| crystal | space group | method | electronic DOS in a window of about ±0.2 eV centered on the Fermi energy [states/eV per atom] | mean Fermi speed [10⁵ m/s] |
|---|---|---|---|---|
| monoclinic CoSn | No. 11 | optPBE-vdW | 1.087 | 2.312 |